{"formula": "IrSn3Ge", "sg": "C2/m", "xc": "r2SCAN", "calculated band gap [eV]": 0.00}
{"formula": "MgNb4Ru5", "sg": "P4/mmm", "xc": "r2SCAN", "mean Bader charge (Mg) [e]": 1.57, "mean Bader charge (Nb) [e]": 1.19, "mean Bader charge (Ru) [e]": -1.27}
{"formula": "CsICl6", "sg": "C2/c", "xc": "r²SCAN shifted to the HSE06 gap+SOC", "refractive index at 589 nm (along b)": 2.46, "refractive index at 589 nm (at 37° from c)": 2.47, "refractive index at 589 nm (at 48° from a)": 2.50}
{"formula": "Mg2Pd4InSb", "sg": "R-3m", "xc": "r2SCAN", "width of hyperbolic range [eV]": 0.00, "mean interband ε2 from 800 to 2500 nm": 22}
{"formula": "Ra4LaMn3O12", "sg": "R-3m", "xc": "r²SCAN+U", "volume [Å³ per atom]": 15.1}
{"formula": "BiSn2Te3", "sg": "Immm", "xc": "r²SCAN+rVV10", "absorption of a small sphere in water (400 to 700 nm) [μm²/μm³]": 8.7, "absorption of a small sphere in water (700 to 1350 nm) [μm²/μm³]": 2.7}
{"formula": "Co3Ga2Al2", "sg": "R-3m", "xc": "r2SCAN", "formation energy [eV per atom]": -0.30}
{"formula": "KYCuBr5", "sg": "C2/c", "xc": "r²SCAN+rVV10", "calculated least direct gap [eV]": 2.30}
{"formula": "InCmCl6", "sg": "C2", "xc": "r²SCAN+rVV10", "site moments (Cm) [μB]": 6.68}
{"formula": "Y2PdGe6", "sg": "Amm2", "xc": "r2SCAN", "plasma frequency [eV]": 4.07, "rms Fermi velocity [×10⁵ m/s]": 7.38, "resistivity times mean free path [×10⁻¹⁶ Ω m²]": 23.8, "lowest plasma frequency [eV]": 2.40, "highest plasma frequency [eV]": 4.96, "resistivity times mean free path along best axis [×10⁻¹⁶ Ω m²]": 16.6}
{"formula": "LiAc(SO4)2", "sg": "P-3m1", "xc": "HSE06", "calculated band gap [eV]": 7.35}
{"formula": "K3Y3TiS8", "sg": "R-3m", "xc": "r²SCAN+rVV10", "electron density of states mass [m_e]": 2.0, "effective density of conduction states at 300 K [per cm³]": 6.9e+19, "distance to the next conduction band [eV]": 0.05, "hole mass [m_e]": 0.85, "hole density of states mass [m_e]": 2.0, "effective density of valence states at 300 K [per cm³]": 6.9e+19}
{"formula": "Zr6AgTe2", "sg": "P-62m", "xc": "r2SCAN", "plasma frequency [eV]": 2.05, "rms Fermi velocity [×10⁵ m/s]": 2.53, "resistivity times mean free path [×10⁻¹⁶ Ω m²]": 33.2, "lowest plasma frequency [eV]": 1.07, "highest plasma frequency [eV]": 3.21, "resistivity times mean free path along best axis [×10⁻¹⁶ Ω m²]": 14.7}
{"formula": "Mn3Te8", "sg": "R-3", "xc": "r²SCAN+rVV10", "states at Fermi level with spin-orbit coupling [per eV per atom]": 0.39}
{"formula": "MnNiIr2", "sg": "P4/mmm", "xc": "r2SCAN", "plasma frequency [eV]": 6.11, "rms Fermi velocity [×10⁵ m/s]": 5.00, "resistivity times mean free path [×10⁻¹⁶ Ω m²]": 7.19, "lowest plasma frequency [eV]": 5.52, "highest plasma frequency [eV]": 6.38, "resistivity times mean free path along best axis [×10⁻¹⁶ Ω m²]": 6.69}
{"formula": "Na2Li6PtO6", "sg": "R-3", "xc": "r2SCAN", "electron mass (in the ab plane) [m_e]": 3.6, "electron mass (along c) [m_e]": 2.5}
{"formula": "Hf2MoAl3", "sg": "R-3m", "xc": "r2SCAN", "states at the Fermi level [per eV per atom]": 0.61}
{"formula": "CaAuSb", "sg": "P63mc", "xc": "r2SCAN", "nearest neighbours (Au–Sb) [Å]": 2.72, "nearest neighbours (Ca–Au) [Å]": 3.19}
{"formula": "Mg5Pt2", "sg": "Ibam", "xc": "r2SCAN", "colour CIELAB (L*)": 87, "colour CIELAB (a*)": 2, "colour CIELAB (b*)": 7, "colour CIELAB (C*)": 7}
{"formula": "BaMo3O10", "sg": "P21/c", "xc": "r²SCAN shifted to the HSE06 gap", "onset of direct absorption at 1 per μm [eV]": 3.96, "calculated onset above band gap [eV]": 0.19, "onset of direct absorption at 10 per μm [eV]": 4.52, "direct absorption at 589 nm [per μm]": 0.00, "efficiency of an ideal solar cell 0.5 μm thick by direct absorption [%]": 0.1}
{"formula": "K3LaSi2O7", "sg": "P63/mmc", "xc": "r2SCAN", "calculated least direct gap [eV]": 4.08}
{"formula": "C12H8Cl5NO", "sg": "P-1", "xc": "r²SCAN+rVV10 shifted to the HSE06 gap", "refractive index at 589 nm (at 17° from a)": 1.67, "refractive index at 589 nm (at 32° from b)": 1.93, "refractive index at 589 nm (at 48° from c)": 2.01}
{"formula": "Nb3Cr", "sg": "R-3m", "xc": "r2SCAN", "volume [Å³ per atom]": 16.8}
{"formula": "Rb2CuZnF6", "sg": "Pmmm", "xc": "r²SCAN+U", "formation energy [eV per atom]": -2.59}
{"formula": "TiPdPtGa", "sg": "I-4m2", "xc": "r2SCAN", "site moments (Ti) [μB]": 0.43, "site moments (Pd) [μB]": 0.21, "site moments (Pt) [μB]": 0.14, "site moments (Ga) [μB]": 0.05}
{"formula": "Sc4ZrIn5", "sg": "P4/mmm", "xc": "r2SCAN", "states at the Fermi level per eV per atom of its element (Sc 3d)": 0.76, "states at the Fermi level per eV per atom of its element (Zr 4d)": 0.87, "states at the Fermi level per eV per atom of its element (In 5s)": 0.019, "states at the Fermi level per eV per atom of its element (In 5p)": 0.15}
{"formula": "ordered Ta0.5Nb0.5W0.5Mo1.5", "sg": "P21/m", "xc": "r2SCAN", "mean Bader charge (Ta) [e]": 0.44, "mean Bader charge (Nb) [e]": 0.40, "mean Bader charge (W) [e]": -0.27, "mean Bader charge (Mo) [e]": -0.19}
{"formula": "Hf2ZnGe", "sg": "P21/m", "xc": "r2SCAN", "volume [Å³ per atom]": 18.1}
{"formula": "LaAuGa2", "sg": "Cmcm", "xc": "r2SCAN", "nearest neighbours (Ga–Ga) [Å]": 2.61, "nearest neighbours (Au–Ga) [Å]": 2.81, "nearest neighbours (La–Ga) [Å]": 3.13}
{"formula": "FeAlF6", "sg": "P-31c", "xc": "r²SCAN+U shifted to the HSE06 gap", "onset of direct absorption at 1 per μm [eV]": 5.56, "calculated onset above band gap [eV]": 0.01, "onset of direct absorption at 10 per μm [eV]": 5.69, "direct absorption at 589 nm [per μm]": 0.00, "efficiency of an ideal solar cell 0.5 μm thick by direct absorption [%]": 0.0}
{"formula": "TlGeF3", "sg": "P21/m", "xc": "r²SCAN+rVV10", "hole density of states mass [m_e]": 1.4, "effective density of valence states at 300 K [per cm³]": 4e+19, "distance to the next valence band [eV]": 0.79}
{"formula": "K2PuPd3H12", "sg": "R-3m", "xc": "r2SCAN", "plasma frequency [eV]": 3.44, "rms Fermi velocity [×10⁵ m/s]": 5.37, "resistivity times mean free path [×10⁻¹⁶ Ω m²]": 26.0, "lowest plasma frequency [eV]": 0.57, "highest plasma frequency [eV]": 4.20, "resistivity times mean free path along best axis [×10⁻¹⁶ Ω m²]": 17.6}